First-principles data

Ag2InTaO5 in P4mm, tetragonal, at 5 GPa; revPBE; calculated band gap: 0.00 eV
YScInN3 in Imm2, orthorhombic; PET-MAD-S 1.6+D3(BJ) (machine-learned potential); lowest optical phonon at the zone centre (negative if imaginary): 131.4 cm⁻¹